Simulation summary

LiAlF4 [I-4] | r2SCAN+rVV10 | density ρ 1.46 g/cm3 | decomposition energy (negative if stable) 168 meV per atom | E_coh 5.00 eV/atom
marcasite rhodium dinitride | r²SCAN | E_f 0.2 eV/atom
tetragonal Na2BaSnS4 [I-42d, no. 122] | r²SCAN | E_f -1.4 eV/atom
monoclinic CuScSe2 [C2/m, no. 12] | r2SCAN, of the electrons alone, at long wavelengths | index of refraction 3.203 | n_max − n_min 0.070